Calculated properties

- Sn2Ge2SSe3 (Pm, no. 6), +1.5% biaxial strain in the (001) plane: r2SCAN+rVV10 mean electron mass 0.36 electron masses
- HfGeO4 (Cmmm, no. 65): PBE mean electron mass 0.32 electron masses
- In2Si2O7 (C2/m, no. 12), +2.4% uniaxial strain along [100], other dimensions held: PBEsol mean electron mass 0.34 electron masses
- Ba2SrTi3O9 (P4/mmm), -4.5% uniaxial strain along [100]: PBEsol mean electron mass 0.57 electron masses
- ordered Ge1.5Si1.5N4 (C2, no. 5), +2.4% biaxial strain in the (010) plane: PBE mean electron mass 0.32 electron masses
- In4Se3S (R3m), at 2 GPa: PBE+D3(BJ) mean electron mass 0.06 electron masses
- Pb2SbBr (P3m1), +1.5% biaxial strain in the (0001) plane: LDA mean electron mass 0.36 electron masses
- ordered Ga1.5Al0.5O3 (Cm, no. 8), +1.2% uniaxial strain along [100]: PBE mean electron mass 0.28 electron masses
- ordered Ga0.4Al0.6Sb (Imm2, no. 44): LDA (remark: doubtful: the result may owe much to the strain of another method's geometry) mean electron mass 0.05 electron masses
- Pb2BiNbO6 (Amm2, no. 38), -2% biaxial strain in the (010) plane: optB86b-vdW mean electron mass 0.59 electron masses
- YAgSTe (Pmm2, no. 25), +2% biaxial strain in the (001) plane, other dimensions held: r²SCAN (remark: doubtful) mean electron mass 0.48 electron masses
- Y2ScIn3N6 (C2, no. 5), +2.4% uniaxial strain along [001], other dimensions held: r²SCAN mean electron mass 0.18 electron masses
- Sn2OH2 (C2/m): rev-vdW-DF2 mean electron mass 0.69 electron masses
- cubic BaZrO3 (Pm-3m), on the lattice of SrZrO3: TASK mean electron mass 0.50 electron masses
- Ge2BiSbTe5 (R3m): r2SCAN+rVV10 (remark: doubtful: the gap is so narrow that the bands may be inverted) mean electron mass 0.24 electron masses
- GaAlBP3 (C222_1, no. 20), +4.5% shear strain between [010] and [001]: PBE mean electron mass 0.35 electron masses
- cotunnite-type CaH2 (Pnma), -1.6% biaxial strain in the (010) plane: PBE+D3(BJ) (remark: doubtful: the result may have an error that comes from the set-up or the analysis) mean electron mass 0.74 electron masses
- ordered W0.5Mo0.5O3, sheet, +1.5% uniaxial strain along a shortest lattice vector: rev-vdW-DF2 mean electron mass 0.45 electron masses
- TiWO5 (I4mm, no. 107): r²SCAN (remark: doubtful) mean electron mass 0.41 electron masses
- CsPbBr3 (Pm-3m, no. 221), on the lattice of CsPbI3: r²SCAN mean electron mass 0.30 electron masses
- Mg6ZnO7 (C2/m, no. 12), +0.5% biaxial strain in the (100) plane: PBEsol mean electron mass 0.33 electron masses
- ordered MoS0.25Se1.75 (Pm, no. 6), -3% biaxial strain in the (001) plane: LDA (remark: doubtful) mean electron mass 0.47 electron masses
- Ge2PBr, sheet, -1% biaxial strain in its plane: LDA (remark: doubtful) mean electron mass 0.32 electron masses
- cubic Li3Sb, +1.2% biaxial strain in the (111) plane: GLLB-SC mean electron mass 0.36 electron masses
- In4GaScN6 (Cm, no. 8): optB88-vdW mean electron mass 0.14 electron masses
- TlF, sheet: vdW-DF-cx mean electron mass 0.37 electron masses
- thortveitite-type Mg2As2O7 (C2/m), +2% uniaxial strain along [100]: r²SCAN mean electron mass 0.41 electron masses
- GeSi2N4 (Pm, no. 6), -1.6% biaxial strain in the (100) plane: PBE+D3(BJ) mean electron mass 0.48 electron masses
- ordered GeS0.5Se0.5 (P2_1/c, no. 14): LDA mean electron mass 0.20 electron masses
- Zr4S7Se (Pm): PBE (remark: doubtful) mean electron mass 0.57 electron masses
- wurtzite AlP (P6_3mc, no. 186): WC mean electron mass 0.32 electron masses
- Pb3Sn2O7 (Cmcm, no. 63): PBEsol mean electron mass 0.77 electron masses